DFT results

A surface Ge atom (bonded to 3 Ge, and to Cl of the adsorbate; 0.6 Å below the adsorbate-free surface's top heavy atom; one of 2 alike) beside the adsorbed product of the step ZrCl4 → ZrCl3* + Cl* on clean Ge(100)-p(2×2) surface with asymmetric dimers (areal coverage of 0.78 per square nanometer) was studied in r2SCAN+rVV10 (remark: the product may have lower forms), where its lower end of the Ge–Ge bond-length range equals 2.45 Å, its largest bond length d(Ge–Ge) equals 2.49 Å and its length of the Ge-Cl bond to the adsorbed species equals 2.38 Å.